Calculated properties

reaction dmap* → CH3N(CH3)CH2C(CH3)O* + H* on Ni/Si-terminated NiSi(010) (axes b < a < c), dmap: 1-dimethylamino-2-propoxide by harmonic transition-state theory on optB88-vdW//rev-vdW-DF2 (remark: the same calculation in rev-vdW-DF2 missed its lab check on barriers; the barrier may be too low, as DFT didn't follow the whole path) -> log10 of the forward rate coefficient in s⁻¹ at 200 °C 2.1, log10 of the forward rate coefficient in s⁻¹ at 300 °C 4.0, log10 of the forward rate coefficient in s⁻¹ at 400 °C 5.3, base-10 logarithm of the per-site reverse rate constant in s⁻¹ at 300 °C and unit coverages 1.1
elementary step CH3CH2CHCH* → CH3CHCHCH* + H* on the Si-terminated (011) surface of PtSi (axes b < a < c) by harmonic transition-state theory on rev-vdW-DF2 (remark: this method missed its lab check on barriers) -> log10 of the forward rate coefficient in s⁻¹ at 200 °C 6.1, log10 of the forward rate coefficient in s⁻¹ at 300 °C 7.2, log10 of the forward rate coefficient in s⁻¹ at 400 °C 7.9, base-10 logarithm of the per-site reverse rate constant in s⁻¹ at 300 °C and unit coverages 1.5
CH3CHCHC* → CH2CHCHC* + H* on Ru(0001) by harmonic transition-state theory on optB88-vdW//rev-vdW-DF2 (remark: the same calculation in rev-vdW-DF2 missed its lab check on barriers) -> log10 of the forward rate coefficient in s⁻¹ at 200 °C 8.8, log10 of the forward rate coefficient in s⁻¹ at 300 °C 9.4, log10 of the forward rate coefficient in s⁻¹ at 400 °C 9.9, base-10 logarithm of the per-site reverse rate constant in s⁻¹ at 300 °C and unit coverages 5.8
the reaction CH3NCH2* → CH3NCH* + H* on Mo/Si-terminated tetragonal MoSi2(110) by harmonic transition-state theory on r2SCAN+rVV10//rev-vdW-DF2 (remark: the same calculation in rev-vdW-DF2 missed its lab check on barriers) -> log10 of the forward rate coefficient in s⁻¹ at 200 °C 7.3, log10 of the forward rate coefficient in s⁻¹ at 300 °C 8.4, log10 of the forward rate coefficient in s⁻¹ at 400 °C 9.2, base-10 logarithm of the per-site reverse rate constant in s⁻¹ at 300 °C and unit coverages 6.9, log10 of the fraction of gas-phase collisions with the surface that lead to reaction at 300 °C 0.0
dissociation of adsorbed Cp into cyclo[CCHCHCHCH]* and H* on the N/Ti-terminated TiN(100) surface by harmonic transition-state theory on r2SCAN+rVV10//rev-vdW-DF2 (remark: the same calculation in rev-vdW-DF2 missed its lab check on barriers) -> log10 of the forward rate coefficient in s⁻¹ at 200 °C -9.5, log10 of the forward rate coefficient in s⁻¹ at 300 °C -5.7, log10 of the forward rate coefficient in s⁻¹ at 400 °C -3.1, base-10 logarithm of the per-site reverse rate constant in s⁻¹ at 300 °C and unit coverages 6.4
the reaction Ta(CH3O)3N* → Ta(CH3O)2N* + CH3O* on N-terminated ε-TaN(10-11) by harmonic transition-state theory on rev-vdW-DF2 (remark: this method missed its lab check on barriers) -> log10 of the forward rate coefficient in s⁻¹ at 200 °C 7.4, log10 of the forward rate coefficient in s⁻¹ at 300 °C 8.1, log10 of the forward rate coefficient in s⁻¹ at 400 °C 8.7, base-10 logarithm of the per-site reverse rate constant in s⁻¹ at 300 °C and unit coverages 2.4
elementary step CCN* → C2* + N* at the Al/Sc-terminated (111) surface of Al3Sc by harmonic transition-state theory on optB88-vdW//rev-vdW-DF2 (remark: the same calculation in rev-vdW-DF2 missed its lab check on barriers; the surface itself rearranges) -> log10 of the forward rate coefficient in s⁻¹ at 200 °C 5.1, log10 of the forward rate coefficient in s⁻¹ at 300 °C 6.5, log10 of the forward rate coefficient in s⁻¹ at 400 °C 7.5, base-10 logarithm of the per-site reverse rate constant in s⁻¹ at 300 °C and unit coverages 1.2
elementary step CH3CHCH2* → CH3CHCH* + H* at the Al/Co-terminated (110) surface of CoAl by harmonic transition-state theory on RPBE//rev-vdW-DF2 -> log10 of the forward rate coefficient in s⁻¹ at 200 °C 11.2, log10 of the forward rate coefficient in s⁻¹ at 300 °C 11.6, log10 of the forward rate coefficient in s⁻¹ at 400 °C 11.9, base-10 logarithm of the per-site reverse rate constant in s⁻¹ at 300 °C and unit coverages 8.3, log10 of the fraction of gas-phase collisions with the surface that lead to reaction at 300 °C -2.6
Mo(CO)4* dissociation into Mo(CO)3* and CO* on Mo(110) by harmonic transition-state theory on optB88-vdW//rev-vdW-DF2 (remark: the same calculation in rev-vdW-DF2 missed its lab check on barriers) -> log10 of the forward rate coefficient in s⁻¹ at 200 °C 11.2, log10 of the forward rate coefficient in s⁻¹ at 300 °C 11.5, log10 of the forward rate coefficient in s⁻¹ at 400 °C 11.8, base-10 logarithm of the per-site reverse rate constant in s⁻¹ at 300 °C and unit coverages 8.0
the reaction CH3CH2OH* → CH3CH2O* + H* on Cu(111) by harmonic transition-state theory on RPBE//rev-vdW-DF2 (remark: the reactant is unbound in this method, so this means little) -> log10 of the forward rate coefficient in s⁻¹ at 200 °C 0.8, log10 of the forward rate coefficient in s⁻¹ at 300 °C 2.9, log10 of the forward rate coefficient in s⁻¹ at 400 °C 4.4
AlClI(a) → AlCl(a) + I(a) on the Al-terminated (110) face of Al3Ta by harmonic transition-state theory on r2SCAN+rVV10//rev-vdW-DF2 (remark: the same calculation in rev-vdW-DF2 missed its lab check on barriers) -> log10 of the forward rate coefficient in s⁻¹ at 200 °C 5.8, log10 of the forward rate coefficient in s⁻¹ at 300 °C 7.0, log10 of the forward rate coefficient in s⁻¹ at 400 °C 7.8, base-10 logarithm of the per-site reverse rate constant in s⁻¹ at 300 °C and unit coverages 11.2
elementary step Al(CH3)3* + RhCl(CO)2* → Al(CH3)3Cl* + Rh(CO)2* on Al/Rh-terminated RhAl(110) by harmonic transition-state theory on r2SCAN+rVV10//rev-vdW-DF2 (remark: the same calculation in rev-vdW-DF2 missed its lab check on barriers) -> log10(kf/s⁻¹) at 200 °C, per site at unit coverages 10.3, log10(kf/s⁻¹) at 300 °C, per site at unit coverages 10.8, log10(kf/s⁻¹) at 400 °C, per site at unit coverages 11.1
reaction MoCp2* → Mo(cyclo[CCHCHCHCH])(Cp)* + H* on Mo/N-terminated β-Mo2N(001) by harmonic transition-state theory on optB88-vdW//rev-vdW-DF2 (remark: the same calculation in rev-vdW-DF2 missed its lab check on barriers) -> log10 of the forward rate coefficient in s⁻¹ at 200 °C 11.1, log10 of the forward rate coefficient in s⁻¹ at 300 °C 11.4, log10 of the forward rate coefficient in s⁻¹ at 400 °C 11.5, base-10 logarithm of the per-site reverse rate constant in s⁻¹ at 300 °C and unit coverages 6.1
reaction Hhfac* → hfac* + H* on Rh(211), Hhfac: hexafluoroacetylacetone (enol), hfac: hexafluoroacetylacetonate by harmonic transition-state theory on rev-vdW-DF2 (remark: this method missed its lab check on barriers) -> log10 of the forward rate coefficient in s⁻¹ at 200 °C 5.7, log10 of the forward rate coefficient in s⁻¹ at 300 °C 7.1, log10 of the forward rate coefficient in s⁻¹ at 400 °C 8.0, base-10 logarithm of the per-site reverse rate constant in s⁻¹ at 300 °C and unit coverages 4.4, log10 of the fraction of gas-phase collisions with the surface that lead to reaction at 300 °C 0.0
reaction Ir(EtCp)(cod)* → Ir(cyclo[C(CHCH3)CHCHCHCH])(cod)* + H* on Ir(111) precovered with 5.6 NH per nm², 1.61 nm² cell, cod: 1,5-cyclooctadiene by harmonic transition-state theory on RPBE//rev-vdW-DF2 (remark: the layer has a lower arrangement that the search missed; the layer rearranges into a lower form than its reference; the search may have missed a lower arrangement of the layer; may be too fast, as any rise to the separated fragments isn't counted; the reactant is unbound in this method, so this means little) -> log10 of the forward rate coefficient in s⁻¹ at 200 °C -1.9, log10 of the forward rate coefficient in s⁻¹ at 300 °C 0.7, log10 of the forward rate coefficient in s⁻¹ at 400 °C 2.6
PF3* → PF2* + F* on Co(0001) by harmonic transition-state theory on RPBE//rev-vdW-DF2 -> log10 of the forward rate coefficient in s⁻¹ at 200 °C 0.3, log10 of the forward rate coefficient in s⁻¹ at 300 °C 2.5, log10 of the forward rate coefficient in s⁻¹ at 400 °C 4.0, base-10 logarithm of the per-site reverse rate constant in s⁻¹ at 300 °C and unit coverages 4.4, log10 of the fraction of gas-phase collisions with the surface that lead to reaction at 300 °C -7.2
W(110) surface reaction H* + ZnCl* → HCl* + Zn* by harmonic transition-state theory on rev-vdW-DF2 (remark: this method missed its lab check on barriers; no saddle was found on the path) -> log10(kf/s⁻¹) at 200 °C, per site at unit coverages -7.8, log10(kf/s⁻¹) at 300 °C, per site at unit coverages -3.6, log10(kf/s⁻¹) at 400 °C, per site at unit coverages -0.6, base-10 logarithm of the per-site reverse rate constant in s⁻¹ at 300 °C and unit coverages 11.6
CH3O(a) → CH3(a) + O(a) on the Si-terminated (111) face of CoSi2 by harmonic transition-state theory on r2SCAN+rVV10//rev-vdW-DF2 (remark: the same calculation in rev-vdW-DF2 missed its lab check on barriers) -> log10 of the forward rate coefficient in s⁻¹ at 200 °C -7.6, log10 of the forward rate coefficient in s⁻¹ at 300 °C -4.1, log10 of the forward rate coefficient in s⁻¹ at 400 °C -1.6, base-10 logarithm of the per-site reverse rate constant in s⁻¹ at 300 °C and unit coverages -7.7
elementary step TiI4* + AlI2* → AlI3* + TiI3* on the Al-terminated (110) surface of γ-TiAl by harmonic transition-state theory on r2SCAN+rVV10//rev-vdW-DF2 (remark: the same calculation in rev-vdW-DF2 missed its lab check on barriers; the energy of spin polarization is rev-vdW-DF2's; an adsorbed state has a lower form, perhaps behind a barrier; the path may rise further; a lower minimum lies just before the saddle; only an estimate, as no saddle converged; the slab's lower magnetic state isn't used; a reactant or product has no intact minimum; further bonds break past the saddle) -> log10(kf/s⁻¹) at 200 °C, per site at unit coverages 11.9, log10(kf/s⁻¹) at 300 °C, per site at unit coverages 12.0, log10(kf/s⁻¹) at 400 °C, per site at unit coverages 12.0
dissociation of SiHI2* into SiI2* and H* on the Si-terminated TiSi(210) surface (lattice parameters b < c < a) by harmonic transition-state theory on rev-vdW-DF2 (remark: this method missed its lab check on barriers; a bond is so stretched that an adsorbate may be little more than its pieces; the barrier may be far too high, as the path may not begin at the reactant's lowest pose) -> log10 of the forward rate coefficient in s⁻¹ at 200 °C 7.7, log10 of the forward rate coefficient in s⁻¹ at 300 °C 8.7, log10 of the forward rate coefficient in s⁻¹ at 400 °C 9.4, base-10 logarithm of the per-site reverse rate constant in s⁻¹ at 300 °C and unit coverages 8.8
Ti(CH3)Cl3* → Ti(CH2)Cl3* + H* on the Si-terminated C54-TiSi2(111) surface by harmonic transition-state theory on RPBE//rev-vdW-DF2 -> log10 of the forward rate coefficient in s⁻¹ at 200 °C 1.1, log10 of the forward rate coefficient in s⁻¹ at 300 °C 3.1, log10 of the forward rate coefficient in s⁻¹ at 400 °C 4.6, base-10 logarithm of the per-site reverse rate constant in s⁻¹ at 300 °C and unit coverages 5.3, log10 of the fraction of gas-phase collisions with the surface that lead to reaction at 300 °C -16.3
reaction TaF* + H* → Ta* + HF* on Si-terminated TaSi2(10-12) by harmonic transition-state theory on rev-vdW-DF2 (remark: this method missed its lab check on barriers; only an estimate, as no saddle converged) -> log10(kf/s⁻¹) at 200 °C, per site at unit coverages -14.6, log10(kf/s⁻¹) at 300 °C, per site at unit coverages -9.4, log10(kf/s⁻¹) at 400 °C, per site at unit coverages -5.7
the reaction Ru(tmm)(CO)3* → Ru(tmm)(CO)2* + CO* on Ru/Si-terminated CsCl-type RuSi(110), tmm: trimethylenemethane by harmonic transition-state theory on r2SCAN+rVV10//rev-vdW-DF2 (remark: the same calculation in rev-vdW-DF2 missed its lab check on barriers; the saddle is mainly another motion than the bond's breaking) -> log10 of the forward rate coefficient in s⁻¹ at 200 °C 3.3, log10 of the forward rate coefficient in s⁻¹ at 300 °C 4.7, log10 of the forward rate coefficient in s⁻¹ at 400 °C 5.7, base-10 logarithm of the per-site reverse rate constant in s⁻¹ at 300 °C and unit coverages -15.6, log10 of the fraction of gas-phase collisions with the surface that lead to reaction at 300 °C -6.8
the reaction SiCl2I2* → SiCl2I* + I* on Si-terminated NiSi2(111) by harmonic transition-state theory on r2SCAN+rVV10//rev-vdW-DF2 (remark: the same calculation in rev-vdW-DF2 missed its lab check on barriers) -> log10 of the forward rate coefficient in s⁻¹ at 200 °C 7.7, log10 of the forward rate coefficient in s⁻¹ at 300 °C 8.5, log10 of the forward rate coefficient in s⁻¹ at 400 °C 9.2, base-10 logarithm of the per-site reverse rate constant in s⁻¹ at 300 °C and unit coverages -3.6, log10 of the fraction of gas-phase collisions with the surface that lead to reaction at 300 °C -3.9